Calculated properties

WPtS2Se2 (C2/m), at 1 GPa / rVV10 / N(E) within ~0.2 eV of EF 0.484 states/eV per atom
Pb₄SnS₃Te₂ (I4mm, No. 107) / DFT (LDA) / average volume per atom 27.9 Å3/atom
Fe12Pt3Pd (I4/mmm) / DFT-r2SCAN / magnetization M 2.27 μ_B/atom
SrSnTi₂O₆ (Amm2, No. 38) / DFT-HSE06 / theoretical minimum direct band gap 3.092 eV
ordered Ba₀.₅Sr₀.₅O₁₀ (P422, No. 89), -2% uniaxial strain along [110] / PBE+D3(BJ) / ⟨ε⊥⟩ 0.718 %
Na₃Cu₅O₄ (Cm, No. 8), -1.6% biaxial strain in the (001) plane / HSEsol / theoretical band-gap energy 2.19 eV
ordered Si₂.₇₅Ge₀.₂₅N₄ (P1, No. 1) / HSE06@PBE / theoretical minimum direct band gap 6.004 eV
Fe₃Co₂Ni (P4/mmm, No. 123) / DFT (LDA) / C44 136.6 GPa / largest atomic spin magnetic moment 2.561 Bohr magnetons
BiCuSeO (P4/nmm, No. 129), at 2.5 GPa / DFT-r2SCAN / wavenumber of the lowest-lying optical phonon at the Brillouin zone centre (negative if imaginary) 40.00 cm-1
cadmium diarsenide (I4₁22, No. 98) / DFT-r2SCAN / wavenumber of the lowest-lying optical phonon at the Brillouin zone centre (negative if imaginary) 53.18 cm-1
3R-tantalum disulfide / revPBE / N(E) within ~0.2 eV of EF 0.730 states/eV per atom / average electron speed at the Fermi level 2.772 10⁵ m/s
HgMnS₂ (Cm, No. 8), -1.6% biaxial strain in the (001) plane / DFT-PBE / a-axis length 6.858 Å / b-axis lattice constant 4.026 Å / unit cell dimension c 6.792 Å / mass per unit volume 5.662 g/cm^3 / average nearest-neighbour interatomic distance 2.420 Å / shortest S nearest-neighbour distance 2.369 Å